Computed values

r²SCAN gives the Y-Mg-Ga compound YMgGa [P-62m] a daylight transmittance at a film thickness of 10 nm of 18 %, a localized surface plasmon resonance quality factor −ε_1/ε_2 at 633 nm of 0.09, a R(633 nm) of 60 %, a 633 nm reflectivity contrast between light polarizations of 2 points, an average interband ε_2 from 800 to 2500 nm of 36.2 and a mean absorption cross section per unit volume of a small sphere in water at wavelengths from 700 to 1350 nm of 3.5 μm² per μm³. r²SCAN gives Hf3C2O [C2/m] a daylight transmittance at a film thickness of 10 nm of 58 %, a localized surface plasmon resonance quality factor −ε_1/ε_2 at 633 nm of 1.15, a R(633 nm) of 67 %, a 633 nm reflectivity contrast between light polarizations of 12 points, an average interband ε_2 from 800 to 2500 nm of 25.0 and a mean absorption cross section per unit volume of a small sphere in water at wavelengths from 400 to 700 nm of 32.5 μm² per μm³. r2SCAN+rVV10 gives Er2TeSe [R3m] a daylight transmittance at a film thickness of 10 nm of 51 %, a localized surface plasmon resonance quality factor −ε_1/ε_2 at 633 nm of 0.35, a R(633 nm) of 57 % and a 633 nm reflectivity contrast between light polarizations of 7 points. r²SCAN predicts that the zinc chromium telluride ZnCr2Te4 [Fd-3m] has a daylight transmittance at a film thickness of 10 nm of 35 %, a localized surface plasmon resonance quality factor −ε_1/ε_2 at 633 nm of 0.00, a R(633 nm) of 38 %, a 633 nm reflectivity contrast between light polarizations of 0 points, an average interband ε_2 from 800 to 2500 nm of 3.0 and a mean absorption cross section per unit volume of a small sphere in water at wavelengths from 700 to 1350 nm of 2.08 μm² per μm³. r2SCAN+rVV10 predicts that Cu2ZnGeTe3Se [Cm] has a daylight transmittance at a film thickness of 10 nm of 53 %, a localized surface plasmon resonance quality factor −ε_1/ε_2 at 633 nm of 0.00, a R(633 nm) of 28 %, a 633 nm reflectivity contrast between light polarizations of 1 points, an average interband ε_2 from 800 to 2500 nm of 7.3 and a mean absorption cross section per unit volume of a small sphere in water at wavelengths from 700 to 1350 nm of 4.6 μm² per μm³. r2SCAN+rVV10 gives the copper mercury tin telluride Cu2HgSnTe4 [I-42m] a daylight transmittance at a film thickness of 10 nm of 44 %, a localized surface plasmon resonance quality factor −ε_1/ε_2 at 633 nm of 0.00, a R(633 nm) of 34 % and a 633 nm reflectivity contrast between light polarizations of 1 points. r2SCAN+rVV10 gives the bismuth selenide Bi8Se9 [R-3m] a daylight transmittance at a film thickness of 10 nm of 17 %, a localized surface plasmon resonance quality factor −ε_1/ε_2 at 633 nm of 0.00, a R(633 nm) of 47 % and a 633 nm reflectivity contrast between light polarizations of 5 points. r²SCAN gives Y2CH2 [P-3m1] a daylight transmittance at a film thickness of 10 nm of 52 %, a localized surface plasmon resonance quality factor −ε_1/ε_2 at 633 nm of 0.00, a R(633 nm) of 34 % and a 633 nm reflectivity contrast between light polarizations of 0 points. r²SCAN gives Cu2GeS3 [Imm2] a daylight transmittance at a film thickness of 10 nm of 58 %, a localized surface plasmon resonance quality factor −ε_1/ε_2 at 633 nm of 0.00, a R(633 nm) of 29 %, a 633 nm reflectivity contrast between light polarizations of 2 points, an average interband ε_2 from 800 to 2500 nm of 5.1 and a mean absorption cross section per unit volume of a small sphere in water at wavelengths from 700 to 1350 nm of 3.9 μm² per μm³. r²SCAN gives the Dy-Cu-In compound DyCu4In [F-43m] a daylight transmittance at a film thickness of 10 nm of 14 %, a localized surface plasmon resonance quality factor −ε_1/ε_2 at 800 nm of 0.072, a R(800 nm) of 74 % and a 800 nm reflectivity contrast between light polarizations of 0 points.